According to HSE, Sb4Se3TeS2 (space group Cm) (remark: doubtful: it includes the strain energy of another functional's geometry) has an enthalpy of mixing ΔH<sub>mix</sub> from the P-1 end members Sb<sub>4</sub>Se<sub>3</sub>Te<sub>3</sub> and Sb<sub>4</sub>Se<sub>3</sub>S<sub>3</sub> of -7.744 meV atom⁻¹. According to PBEsol+D3, Sb4Se3Te2S (space group Cm) has an enthalpy of mixing ΔH<sub>mix</sub> from the P-1 end members Sb<sub>4</sub>Se<sub>3</sub>Te<sub>3</sub> and Sb<sub>4</sub>Se<sub>3</sub>S<sub>3</sub> of 5.265 meV atom⁻¹.